First-principles data

WSi$_{2}$ in I4/mmm, tetragonal, C11b, uniaxial strain ⊥ (100), transverse lattice vectors fixed by r²SCAN (remark: past the first instability in r2SCAN) → lowest vibrational frequency of a small supercell strained 18% in tension (rigid translations removed, imaginary shown as negative) -2.35 THz
TiN in Fm-3m, in hydrostatic tension by r²SCAN (remark: run without spin, though a magnetic state lies lower at the highest stress) → frequency of the softest non-translational phonon mode in a small supercell under 4% mean linear strain (negative values denote imaginary modes) 1.73 THz
TaN in P$\bar{6}$m2, hexagonal, WC-type crystal, [2$\bar{1}$$\bar{1}$0] compressive loading, cell otherwise free to relax by r²SCAN → lowest vibrational frequency of a small supercell strained 16% in compression (rigid translations removed, imaginary shown as negative) 3.94 THz, lowest vibrational frequency of a small supercell strained 20% in compression (rigid translations removed, imaginary shown as negative) 3.53 THz
Ir in Fm$\bar{3}$m, cubic, uniaxial tension along [111] superimposed on a constant hydrostatic pressure of 4 GPa, other stress components relaxed, stress and strain relative to the hydrostatic state by r²SCAN (remark: past the first instability in r2SCAN) → lowest vibrational frequency of a small supercell strained 10% in tension (rigid translations removed, imaginary shown as negative) -1.71 THz, lowest vibrational frequency of a small supercell strained 15% in tension (rigid translations removed, imaginary shown as negative) -3.23 THz
Al2O3 in R-3c, corundum-type structure, in tension along [0001], other stresses relaxed by r²SCAN (remark: past the first instability in r2SCAN) → lowest vibrational frequency of a small supercell strained 15% in tension (rigid translations removed, imaginary shown as negative) 3.75 THz, lowest vibrational frequency of a small supercell strained 17.5% in tension (rigid translations removed, imaginary shown as negative) -1.92 THz